DFT results

1. Hf4SSe6Te in P3m1, neutral Se vacancy defect (site 5 of 6), 36-atom cell, from the pure elements: MACE-MPA-0 (machine-learned potential) (remark: doubtful: it includes the strain energy of another functional's geometry) ΔEf 2.74 eV
2. Cu2AgAu4 in Pbam, neutral Au vacancy defect (11-fold site), 28-atom cell, from the pure elements: MACE-MPA-0 (machine-learned potential) ΔEf 0.95 eV
3. Ni8Fe4Y in C2/m, neutral Ni vacancy defect (14-fold site), 26-atom cell, from the pure elements: GGA-PBEsol (remark: doubtful: it relaxed to a cell whose proportions differ from the given one's by over 8%) ΔEf 1.89 eV
4. Al2GaSc4N7 in Cm, neutral N vacancy defect (site 3 of 7), 28-atom cell, from the pure elements: HSE06 (remark: doubtful: it includes the strain energy of another functional's geometry) ΔEf 3.41 eV
5. CsTe2O6 in Fd-3m, neutral interstitial Te, 36-atom cell, from the pure elements: r²SCAN (remark: doubtful) ΔEf 2.76 eV
6. Mo3S3Se2Te in P3m1, neutral interstitial Te, 36-atom cell, from the pure elements: rVV10 ΔEf 2.89 eV
7. LaHCl2 in R3m, neutral La vacancy, 28-atom cell, from the pure elements: rVV10 ΔEf 8.43 eV
8. SrAu3Ag2 in P6/mmm, neutral Au vacancy, 36-atom cell, from the pure elements: r²SCAN (remark: doubtful) ΔEf 1.03 eV